DFT results

zinc and hafnium co-doped Al0.75Sc0.25N, rocksalt phase, at 2.08% and 2.08% of the cation sites, respectively (fully relaxed Al34Sc12HfZnN48 supercell, one special quasi-random structure) was studied in DFT-r2SCAN (remark: the same calculation in r2SCAN+rVV10 missed its lab check), where its ΔE vs. wurtzite (B4) equals 206.4 meV per formula unit. magnesium and hafnium co-doped AlN, rocksalt phase, at 12.5% and 12.5% of the cation sites, respectively (fully relaxed Al36Mg6Hf6N48 supercell, one special quasi-random structure) was studied in DFT (LDA) (remark: the same calculation in r2SCAN+rVV10 missed its lab check), where its ΔE vs. wurtzite (B4) equals 47.0 meV per formula unit.